Computed values

m-hafnium dioxide, complex formed by the oxygen vacancy and a strontium substitutional on hafnium, O site surrounded by 3 Hf atoms averaging 2.08 Å away, m_tot(q = -1) = 1 μB, m_tot(q = -2) = 0 μB; DD-r2SCAN (remark: the host also self-traps holes; such values missed their lab check); vertical emission energy if radiative (hole capture at charge -2): 4.44 eV; vertical photoionization energy (hole release from charge -1): 6.44 eV
HfZrO4 (Pc), W on Hf's site next to interstitial H, net spin 1 μB at charge +2 and 2 μB at charge +1, in a metastable form at charge +1; HISS (remark: the pair isn't bound at some charges; the host also self-traps holes; such values missed their lab check); vertical emission energy if radiative (hole capture at charge +1): 2.71 eV; vertical photoionization energy (hole release from charge +2): 4.76 eV